Simulation summary

According to HISS, the Al(V) defect in wolframite-type InVO₄ (space group P2/c, No. 13) (1 out of 4) has a calculated gap between filled and empty levels of 3.010 eV, a net spin moment of the cell of 2 μB and a largest spin moment on one atom of 0.846 μB.

According to GGA-PBEsol, the (110) surface of TaAu2Cu (space group P4/mmm) (8.2 Å film) has a surface energy of 1.8 J/m2.

According to GGA-PBEsol, a (1 1 0)-oriented Ti₅Ru₄Rh surface (space group P4/mmm, No. 123) (6.5 Å thick film) has a work function of 4.6 eV.

According to HSE, a (110) surface slab of AgCu₃ (≈8-Å-thick layer, film plane {100} in the underlying cubic frame, outermost Ag exchanged for Pt) has a calculated band gap of 0.0 eV.

At the TASK level, the neutral Nᵢ defect in Ir₃B₂ (space group Fdd2, No. 43) (supercell of 30 atoms) shows a density of states within about 0.4 eV of the Fermi level of 0.417 states/eV per atom.

According to TPSS, Zr₂N₂S (space group P3̄m1, No. 164) (remark: doubtful: it includes the strain energy of another functional's geometry) has an energy of formation of -1.8 eV/atom.

At the HSE level, the neutral Va(Mg) defect in MgScAu₂ (space group Fm3̄m, No. 225) (supercell of 64 atoms) shows a density of states within about 0.4 eV of the Fermi level of 0.436 states/eV per atom.

At the r²SCAN level, the Sr(La) defect (next to 2 S, 1 Sn and 3 Te) in La₆Sn₂Te₃S (space group P1̄, No. 2) (1 out of 18) shows a lattice constant a of 4.572 Å, a lattice constant b of 9.157 Å, a lattice constant c of 10.24 Å, a mean distance from the doped site to its 6 nearest neighbours of 3.276 Å and a change in volume per atom of 0.517 %.

At the BEEF-vdW level, beta-tridymite SiO₂ (space group P6₃/mmc, No. 194) shows a mean electron mass of 0.62 m_e. In experiments on SiO2 (amorphous), the electron mass is 0.5 m_e (film, tunnelling effective mass, thermally grown thin oxide, Fowler-Nordheim tunnelling).

At the r²SCAN level, the Ti(Nb) defect in cubic perovskite BaNbO₃ (dopant: Ti, 12.5%) shows a lattice constant a of 4.087 Å, a mean distance from the doped site to its 6 nearest neighbours of 2.034 Å and a change in volume per atom of -0.939 %.

According to HSE, the (010) surface of La5P4As (space group Immm) (12.0 Å film) has a calculated band gap of 0.2 eV.

According to r²SCAN, the Cd(Ag) defect in Rb₅AgO₂Te (space group P4/mmm, No. 123) (1 out of 4) has a net spin moment of the cell of 0.927 μB and a largest spin moment on one atom of 0.063 μB.

According to LDA, the S(Te) defect (next to 4 Cd) in ordered Cd₀.₇₅Hg₀.₂₅Te (space group Amm2, No. 38) (1 out of 16) (remark: doubtful: it includes the strain energy of another functional's geometry) has a substitution energy of -0.4 eV.

At the HSE12 level, a (0 1 0)-oriented KBr₃ surface (space group P1̄, No. 2) (12.3 Å thick film) shows an ionization energy of 6.6 eV.

At the TM level, the Ta(Mo) defect in Cs₃MoO₃F₃ (space group R3, No. 146) (1 out of 4) (remark: doubtful: it includes the strain energy of another functional's geometry) shows a substitution energy of -0.5 eV.

According to HSE, Mn substituting for Ge in HfGeO4 (space group I41/a) (1 in 4) has a substitution energy of 1.4 eV.